DFT (r2SCAN) predicts that ReFeNi$_{2}$ in P-1 has an E$_{f}$ of -0.04 eV atom⁻¹.

DFT (r2SCAN) predicts that Mn$_{2}$NiSb in Pmn2$_{1}$ has an E$_{f}$ of -0.09 eV atom⁻¹.

r2SCAN+rVV10 gives SmBe$_{2}$ScS$_{5}$ in P-4m2 an E$_{f}$ of -1.54 eV atom⁻¹.

DFT (r2SCAN) predicts that TiRu$_{3}$B$_{2}$ in Pmc2$_{1}$ has an E$_{f}$ of -0.49 eV atom⁻¹.

r2SCAN+U+rVV10 predicts that FeRhO$_{2}$(SO$_{4}$) in P2$_{1}$/c has an E$_{f}$ of -1.38 eV atom⁻¹.

DFT (r2SCAN) gives Cr3FeNiSiC in F-43m an E$_{f}$ of -0.15 eV atom⁻¹.

DFT (r2SCAN) predicts that Ba2GaSe3 in C2/c has an E$_{f}$ of -1.79 eV atom⁻¹.

r2SCAN+rVV10 predicts that GeO in Pca2$_{1}$ has an E$_{f}$ of -1.26 eV atom⁻¹. Experiment gives GeO (phase not stated) a formation enthalpy of -262 kJ/mol (298 K).